Computed values

PET-OMAD-S (machine-learned potential) predicts that TaTi$_3$C$_2$Ge$_2$ (Pmm2) has a V/N of 13.9 Å3/atom. PET-OMat-S (machine-learned potential) predicts that YAu$_4$Ga (Cmmm) (in the unit cell of YCu$_4$Ga) has a modulus of rigidity (Hill average) of 93.07 GPa, a Young's modulus (Voigt–Reuss–Hill average) of 258.1 GPa, a Hill-averaged Poisson ratio of 0.387, a polycrystalline P-wave velocity of 5.433 km s⁻¹, a transverse acoustic velocity v$_T$ in polycrystalline form of 2.337 km s⁻¹ and a Debye temperature from elastic constants of 316.2 K. GFN1-xTB (tight binding) predicts that Si$_5$C$_2$Ge$_3$ (R3m) ([11$\bar{2}$0]–[1$\bar{1}$00] shear strain: +2.25%) has a DOS within ~0.2 eV of E$_F$ of 0.110 states/eV per atom. r²SCAN predicts that NaLiTa$_2$O$_6$ (R3) (R3 atomic arrangement with 23% mixed pairs) has a V/N of 12.3 Å3/atom. mBEEF gives TiTa$_4$Fe$_5$ (P4/mmm) (remark: doubtful) a DOS within ~0.2 eV of E$_F$ of 0.618 states/eV per atom, a near-E$_F$ spin polarization of 56.64 % and a maximum site-projected spin moment of 1.485 μ_B. GGA-PBEsol predicts that Pt$_2$SiGe$_2$ (R3m) has a DOS within ~0.2 eV of E$_F$ of 0.449 states/eV per atom. rSCAN gives AcAuTeO$_6$ (P312) (remark: doubtful: a missing or small moment may come from starting with too little spin, or none) a DOS within ~0.2 eV of E$_F$ of 0.867 states/eV per atom. GGA-PBEsol predicts that SrSnTi$_2$O$_6$ (R3) has a lowest q = 0 optical phonon frequency ν$_{opt}$ (minus sign if imaginary) of 124.9 cm^-1, an orientationally averaged electronic relative permittivity ε$_r$,∞ of 5.714, a mean long-wavelength refractive index of 2.390 and a birefringence (n$_e$ − n$_o$) of -0.231. EV93 predicts that Fe$_2$Pd$_5$ (C2/c) has a magnetic moment of 1.13 μB per atom. r²SCAN predicts that U$_2$PtC$_2$ (I4/mmm) has a magnetic moment of 0.65 μB per atom. DD-RSH-CAM gives Li$_2$TaBiO$_6$ (R3) ([0001]–[11$\bar{2}$0] shear strain: +4.5%) an absorption edge at α = 10 μm⁻¹ of 4.271 eV, an optical reflectance for 589 nm light of 13.83 %, a refractive index at 589 nm of 2.184, an imaginary refractive index (589 nm) of 0.000, a refractive index at 193 nm of 1.927 and an imaginary refractive index (193 nm) of 0.547. PBEsol+U+D3(BJ) predicts that GdSc$_2$ZnN (P4/mmm) has a transverse acoustic velocity v$_T$ in polycrystalline form of 3.433 km s⁻¹ and a Debye temperature from elastic constants of 434.8 K. HSE gives Zr$_2$Ru$_3$IrSi$_2$Ge (Amm2) a V/N of 15.0 Å3/atom. HSE06+D3(BJ) predicts that V$_3$TeSe$_5$ (Cm) has a theoretical band gap E$_g$ of 0.00 eV. GGA-PBEsol predicts that ZrPd$_2$Ge$_3$ (I4/mmm) has a DOS within ~0.4 eV of E$_F$ of 0.380 states/eV per atom. DFT-LDA gives AgSc$_4$AlSe$_8$ (P$\bar{4}$2m) a theoretical band gap E$_g$ of 1.63 eV.